| crystal | symmetry | method | result |
|---|---|---|---|
| trigonal Ag2TlGaO4 | P-3m1, trigonal | DFT (PBEsol) | elastic constant C33 354.5 GPa; elastic constant C44 8.30 GPa; VRH Poisson's ratio 0.401 |
| tetragonal ZrTaV2Ge2 | P4mm, tetragonal | DFT (PBEsol) | elastic constant C33 351.9 GPa; elastic constant C44 84.95 GPa; VRH Poisson's ratio 0.339 |
| rhombohedral HgInPSe | R3m, rhombohedral | r2SCAN meta-GGA | elastic constant C33 112.8 GPa; elastic constant C44 20.06 GPa; VRH Poisson's ratio 0.323; polycrystalline longitudinal sound velocity 3.732 km/s; S-wave velocity of the polycrystalline material 1.908 km/s; Debye characteristic temperature from elastic data 211.0 K |
| trigonal TiSnPtSe6 | P3m1, trigonal | rVV10 | elastic constant C33 39.66 GPa; elastic constant C44 11.09 GPa; VRH Poisson's ratio 0.289 |
| SrZn2Al2 | P4/mmm | DFT (PBEsol) | elastic constant C33 109.0 GPa; elastic constant C44 56.82 GPa; ħω_p (directional average) 5.724 eV; ab-plane unscreened plasma frequency 6.074 eV; intraband plasma frequency ω_p (E ∥ c) 4.948 eV; bulk resistivity × MFP, directional mean 13.64 10⁻¹⁶ Ω m² |
| RhPt3Zn4 | P4/mmm | HSE06 hybrid DFT | elastic constant C33 255.3 GPa; elastic constant C44 105.6 GPa; VRH Poisson's ratio 0.326; polycrystalline longitudinal sound velocity 4.517 km/s; S-wave velocity of the polycrystalline material 2.297 km/s; Debye characteristic temperature from elastic data 318.2 K |
| hexagonal KBC | P-6m2, hexagonal | r2SCAN meta-GGA | elastic constant C33 266.7 GPa; elastic constant C44 50.55 GPa; VRH Poisson's ratio 0.182; polycrystalline longitudinal sound velocity 9.423 km/s; S-wave velocity of the polycrystalline material 5.872 km/s; Debye characteristic temperature from elastic data 854.2 K |
| Ba3PtAu2Sb3 | R32 | HSE06 hybrid DFT | elastic constant C33 76.51 GPa; elastic constant C44 21.71 GPa; VRH Poisson's ratio 0.290; polycrystalline longitudinal sound velocity 3.285 km/s; S-wave velocity of the polycrystalline material 1.787 km/s; Debye characteristic temperature from elastic data 189.2 K |
| Sr2Cu2SiGe | P-6m2 | r2SCAN meta-GGA | elastic constant C33 95.69 GPa; elastic constant C44 32.53 GPa; VRH Poisson's ratio 0.288; polycrystalline longitudinal sound velocity 4.562 km/s; S-wave velocity of the polycrystalline material 2.491 km/s; Debye characteristic temperature from elastic data 290.8 K |
| trigonal SrCdO2 | P3_121, trigonal | DFT (PBEsol) | elastic constant C33 106.9 GPa; elastic constant C44 15.18 GPa; VRH Poisson's ratio 0.435; polycrystalline longitudinal sound velocity 4.240 km/s; S-wave velocity of the polycrystalline material 1.442 km/s; Debye characteristic temperature from elastic data 187.7 K |
| tetragonal W2Ag2CuAl3 | P4mm, tetragonal | DFT (PBEsol) | elastic constant C33 235.7 GPa; elastic constant C44 72.38 GPa; VRH Poisson's ratio 0.340 |
| tetragonal La3ZnGa2 | P4/mmm, tetragonal | HSE06 hybrid DFT | elastic constant C33 80.38 GPa; elastic constant C44 39.04 GPa; VRH Poisson's ratio 0.257; polycrystalline longitudinal sound velocity 3.797 km/s; S-wave velocity of the polycrystalline material 2.172 km/s; Debye characteristic temperature from elastic data 239.6 K |
| tetragonal TiNi5Sb | P4/mmm, tetragonal | DFT (PBEsol) | elastic constant C33 254.1 GPa; elastic constant C44 59.77 GPa; VRH Poisson's ratio 0.351; polycrystalline longitudinal sound velocity 5.418 km/s; S-wave velocity of the polycrystalline material 2.595 km/s; Debye characteristic temperature from elastic data 368.8 K |
| tetragonal Tl2AlH5 | P4/mmm, tetragonal | DFT (PBEsol) | elastic constant C33 68.46 GPa; elastic constant C44 13.34 GPa; VRH Poisson's ratio 0.292; polycrystalline longitudinal sound velocity 2.684 km/s; S-wave velocity of the polycrystalline material 1.456 km/s; Debye characteristic temperature from elastic data 196.9 K |
| tetragonal Ag4Au2TaNbSe8 | P-4m2, tetragonal | DFT (PBEsol) | elastic constant C33 69.01 GPa; elastic constant C44 10.47 GPa; frequency of the highest optical mode at Γ in the computed cell 279.7 cm^-1; VRH Poisson's ratio 0.292; polycrystalline longitudinal sound velocity 2.707 km/s; S-wave velocity of the polycrystalline material 1.466 km/s |
| tetragonal Ta4CN | I-4m2, tetragonal | DFT (PBEsol) | elastic constant C33 229.6 GPa; elastic constant C44 85.50 GPa; ħω_p (directional average) 3.640 eV; ab-plane unscreened plasma frequency 4.151 eV; intraband plasma frequency ω_p (E ∥ c) 2.302 eV; bulk resistivity × MFP, directional mean 11.38 10⁻¹⁶ Ω m² |